Computed values

According to r2SCAN, the (110) surface of WPd8 (space group I4/mmm) (5.8 Å film) has an average nearest-neighbor distance of 2.674 Å, a film thickness (nucleus to nucleus) of 3.809 Å and a minimum distance between any two atoms of 2.667 Å.
At the r2SCAN level, the (110) face of Y2CuGa intermetallic (space group Fm-3m, #225) (9.9 Å thick layer) shows an average nearest-neighbor distance of 2.927 Å, a film thickness (nucleus to nucleus) of 7.546 Å and a minimum distance between any two atoms of 2.839 Å.
According to PBEsol, the (010) face of Fe6PdNi5 intermetallic (space group Cmmm, #65) (5.3 Å thick layer) has an average nearest-neighbor distance of 2.453 Å, a film thickness (nucleus to nucleus) of 3.546 Å and a minimum distance between any two atoms of 2.414 Å.
At the r2SCAN level, HfCuSiAs (100) (space group P4/nmm, #129) (5.4 Å thick layer) shows an average nearest-neighbor distance of 2.524 Å, a film thickness (nucleus to nucleus) of 4.031 Å and a minimum distance between any two atoms of 2.407 Å.
According to r2SCAN, the (100) surface of Hf2Al (space group I4/mcm) (10.1 Å film) has an average nearest-neighbor distance of 2.742 Å, a film thickness (nucleus to nucleus) of 8.214 Å and a minimum distance between any two atoms of 2.621 Å.
According to r²SCAN+D3(BJ), a freestanding sheet of BiSF (space group P3m1, #156) (1L) has an average nearest-neighbor distance of 2.555 Å, a z_max − z_min of the atomic positions of 2.526 Å and a length of lattice vector a of 3.905 Å.
At the r2SCAN level, the (11-20) face of PtNi2Cu3 intermetallic (space group P-6m2, #187) (3.9 Å thick layer) shows an average nearest-neighbor distance of 2.403 Å, a film thickness (nucleus to nucleus) of 2.644 Å and a minimum distance between any two atoms of 2.216 Å.
At the PBEsol level, the (001) face of barium hafnium oxide Ba2HfO4 (space group I4/mmm, #139) (20.0 Å thick layer) shows an average nearest-neighbor distance of 2.256 Å, a film thickness (nucleus to nucleus) of 17.55 Å and a minimum distance between any two atoms of 2.053 Å.
At the r²SCAN+D3(BJ) level, a freestanding sheet of tantalum tin sulfide TaSnS4 (space group P21/m, #11) (1L) shows an average nearest-neighbor distance of 2.500 Å, a z_max − z_min of the atomic positions of 3.126 Å, a length of lattice vector a of 3.511 Å and a lattice parameter b of 12.44 Å.
According to PBEsol, a slab cut parallel to the (10-10) plane of MgIr2Sn2 intermetallic (thickness: approx. 12 Å, indexing: ordered cell, substitution: Pt for outermost Ir) has an average nearest-neighbor distance of 2.654 Å, a z_max − z_min of the atomic positions of 10.35 Å and a distance from a substituent to the closest unsubstituted atom of the slab of 2.598 Å.
At the PBEsol level, the (010) face of Nb5V intermetallic (space group C2/m, #12) (13.6 Å thick layer) shows an average nearest-neighbor distance of 2.698 Å, a film thickness (nucleus to nucleus) of 11.15 Å and a minimum distance between any two atoms of 2.625 Å.
According to r2SCAN, the (100) face of Pt3Cu4 intermetallic (space group C2/m, #12) (5.2 Å thick layer) has an average nearest-neighbor distance of 2.558 Å, a film thickness (nucleus to nucleus) of 4.256 Å and a minimum distance between any two atoms of 2.552 Å.
At the r2SCAN level, the (001) face of zirconium palladium selenide Zr2PdSe6 (space group C2/m, #12) (10.1 Å thick layer) shows an average nearest-neighbor distance of 2.525 Å, a film thickness (nucleus to nucleus) of 9.238 Å and a minimum distance between any two atoms of 2.374 Å.
According to PBEsol, the (10-11) face of Ru4Co intermetallic (space group R-3m, #166) (9.1 Å thick layer) has an average nearest-neighbor distance of 2.526 Å, a film thickness (nucleus to nucleus) of 8.256 Å and a minimum distance between any two atoms of 2.469 Å.
At the PBEsol level, CsHgFCl2 (010) (space group P21/m, #11) (11.2 Å thick layer) shows an average nearest-neighbor distance of 2.411 Å, a film thickness (nucleus to nucleus) of 9.267 Å and a minimum distance between any two atoms of 2.067 Å.
At the PBEsol level, a slab cut parallel to the (001) plane of La3Ag2Al4 intermetallic (thickness: approx. 8 Å, indexing: ordered cell, substitution: Zn for outermost Al) shows an average nearest-neighbor distance of 2.827 Å, a z_max − z_min of the atomic positions of 5.456 Å and a distance from a substituent to the closest unsubstituted atom of the slab of 2.706 Å.
According to PBEsol, UOSe (100) (space group P4/nmm, #129) (7.6 Å thick layer) has an average nearest-neighbor distance of 2.395 Å, a film thickness (nucleus to nucleus) of 6.608 Å and a minimum distance between any two atoms of 2.083 Å.
At the PBEsol level, the (010) face of FePd5 intermetallic (space group Cmmm, #65) (5.7 Å thick layer) shows an average nearest-neighbor distance of 2.649 Å, a film thickness (nucleus to nucleus) of 3.670 Å and a minimum distance between any two atoms of 2.645 Å.
According to HSE06, the (100) face of rubidium calcium bromide Rb2CaBr4 (space group C2/m, #12) (12.2 Å thick layer) has an average nearest-neighbor distance of 3.064 Å, a film thickness (nucleus to nucleus) of 10.33 Å and a minimum distance between any two atoms of 2.882 Å.
At the r2SCAN level, the (10-10) face of PdNi2Au3Sn6 intermetallic (space group P-3m1, #164) (7.1 Å thick layer) shows an average nearest-neighbor distance of 2.617 Å, a film thickness (nucleus to nucleus) of 5.649 Å and a minimum distance between any two atoms of 2.569 Å.
According to r2SCAN, the (101) face of hafnium molybdenum silicide Hf2MoSi2 (space group P4/mbm, #127) (11.4 Å thick layer) has an average nearest-neighbor distance of 2.533 Å, a film thickness (nucleus to nucleus) of 10.66 Å and a minimum distance between any two atoms of 2.356 Å.
According to r2SCAN, the (110) face of La4AgAl intermetallic (space group P4/mmm, #123) (5.4 Å thick layer) has an average nearest-neighbor distance of 3.150 Å, a film thickness (nucleus to nucleus) of 3.019 Å and a minimum distance between any two atoms of 3.079 Å.
At the r2SCAN level, the (110) surface of Zr3AlN (space group Cmcm) (12.8 Å film) shows an average nearest-neighbor distance of 2.340 Å, a film thickness (nucleus to nucleus) of 11.69 Å and a minimum distance between any two atoms of 2.063 Å.
According to PBEsol, a slab cut parallel to the (110) plane of MgAg2Cu intermetallic (thickness ≈ 11 Å, Cd substituted for the outermost Ag) has an average nearest-neighbor distance of 2.691 Å, a z_max − z_min of the atomic positions of 9.411 Å and a distance from a substituent to the closest unsubstituted atom of the slab of 2.694 Å.
At the r2SCAN level, the (100) face of SrMg2InSn intermetallic (space group I4mm, #107) (11.7 Å thick layer) shows an average nearest-neighbor distance of 2.997 Å, a film thickness (nucleus to nucleus) of 9.631 Å and a minimum distance between any two atoms of 2.795 Å.
At the PBEsol level, a slab cut parallel to the (100) plane of LaIrGeN (thickness: approx. 10 Å, indexing: ordered cell, substitution: Pd for outermost Ir) shows an average nearest-neighbor distance of 2.117 Å, a z_max − z_min of the atomic positions of 8.350 Å and a distance from a substituent to the closest unsubstituted atom of the slab of 2.368 Å.
According to r2SCAN, the (010) face of SrMgSn intermetallic (space group Pnma, #62) (9.7 Å thick layer) has an average nearest-neighbor distance of 3.032 Å, a film thickness (nucleus to nucleus) of 7.408 Å and a minimum distance between any two atoms of 2.871 Å.
At the r²SCAN+rVV10 level, a sheet of TaCoTe5 (space group Cmcm) (1 layer) shows an average nearest-neighbor distance of 2.619 Å, a z_max − z_min of the atomic positions of 4.571 Å, a length of lattice vector a of 3.638 Å and a lattice parameter b of 15.12 Å.
At the PBEsol level, Sc5AsSe4 (100) (space group Immm, #71) (3.8 Å thick layer) shows an average nearest-neighbor distance of 2.562 Å and a minimum distance between any two atoms of 2.547 Å.
According to r2SCAN, the (110) surface of Hf3ZrPd2 (space group P4mm) (9.3 Å film) has an average nearest-neighbor distance of 2.742 Å, a film thickness (nucleus to nucleus) of 6.875 Å and a minimum distance between any two atoms of 2.646 Å.
At the HSE06 level, the (11-20) face of sodium fluoride NaF3 (space group R-3m, #166) (7.4 Å thick layer) shows an average nearest-neighbor distance of 1.822 Å, a film thickness (nucleus to nucleus) of 5.540 Å and a minimum distance between any two atoms of 1.671 Å.
According to r2SCAN, the (110) surface of Pt4PdZn5 (space group P4/mmm) (6.0 Å film) has an average nearest-neighbor distance of 2.617 Å, a film thickness (nucleus to nucleus) of 4.232 Å and a minimum distance between any two atoms of 2.571 Å.